Calculated properties

hybrid DFT (HSE06) run on C5Ta3V2 [C2/m, No. 12] (remark: doubtful: it includes the strain energy of another functional's geometry) finished: formation energy = -0.6 eV per atom
PET-MAD-S 1.6 (machine-learned potential) run on F12KPt2Rb [R-3m, No. 166] finished: bulk modulus B0 = 22 GPa